DFT results

According to HISS, an O vacancy with added 2 F near the interface of amorphous SiO2 on amorphous InGaZnO4 (0.8 Å into the amorphous InGaZnO4 from interface 1) (remark: one site in one model; a lower structure may be missing; not checked against measurements) has an energy change on passivation, atoms exchanged with F2 molecules, Fermi level at midgap of amorphous InGaZnO4 (negative if exothermic) of -5.20 eV and a passivation reaction energy (negative if exothermic) from 2 HF, releasing H2, Fermi level at mid-gap of amorphous InGaZnO4 of 0.89 eV.

At the PBE0-D3(BJ)//ωB97X-D3(BJ) level, the gas-phase dissociative ionization e⁻ + Si(nPr)Cl2 → Si(nPr)Cl + Cl⁺ + 2 e⁻ (remark: not checked against measurements) shows a minimum energy thermochemically required for the reaction at 0 K of 16.55 eV.

According to HSE06 ΔSCF on r2SCAN geometries, interstitial C in alpha-Al2O3 (R-3c) (charge +2, atom: O with 1 C at 1.51 Å and 3 Al at 1.96 to 2.05 Å, 1.5 Å from the defect) (remark: such values missed their lab check; metastable, as the same atoms form a lower defect) has a ΔEB(O 1s) relative to the perfect crystal of 2.62 eV.

According to rev-vdW-DF2, cyclo[CCCH(O)CHCH]* → CHCHCCCHO* on Mo(321) has a C···C distance in the TS, breaking bond of 1.98 Å, a transition-state imaginary-mode wavenumber with immobile slab atoms, sign dropped of 303 cm⁻¹, a q_ads(TS), net Bader charge of -2.18 e and a ΔZPE‡ (forward) of -0.05 eV.